RuCl4(ad) + Al(N(CH3)2)3(ad) → RuCl3(ad) + Al(N(CH3)2)3Cl(ad) on RuAl(100) (Al-terminated); r2SCAN+rVV10//rev-vdW-DF2 (remark: this method puts whole depositions too far uphill; a bond is so stretched that an adsorbate may be little more than its pieces); reaction energy with each species adsorbed separately -0.21 eV
*Si$_{2}$H$_{6}$ → *SiH$_{3}$SiH$_{2}$ + *H on t-MoSi$_{2}$(112) (tetragonal phase, Si-terminated); optB88-vdW//rev-vdW-DF2 (remark: not checked against measurements); reaction energy with each species adsorbed separately -1.14 eV
hydrogenated amorphous silicon carbide (SiC:H) with 42% H (modelled as Si40C44H60), reaction Si-CH3 + HCl → Si-Cl + CH4 of one molecule with one Si-CH3 bond, at one 1.88 Å bond picked for a low transition state and as typical, with the attacked Si bonded to 4 C, and the leaving C to 3 H and 1 Si at angles of 106°, 108° and 120° to the bond; r2SCAN on r2SCAN+rVV10 geometries (remark: the same calculation in r2SCAN+rVV10 missed its lab check on reaction energies; the glass is a bond-switching model); E(reacted glass) + E(gas-phase by-product) − E(pristine glass) − E(gas-phase reactant) -1.30 eV
Ge(100)-(2×1), with one H on each dimer atom, reaction Ge-H* + SiH4 → Ge-SiH3* + H2, 1.28 nm² cell; rev-vdW-DF2//r2SCAN+rVV10 (remark: not checked against measurements; other bonds change too); ΔE$_{r}$ for forming the adsorbed products from the non-interacting reactants -0.36 eV; ΔE, separated reactants → separated products -0.33 eV; energy required to desorb the gaseous product 0.03 eV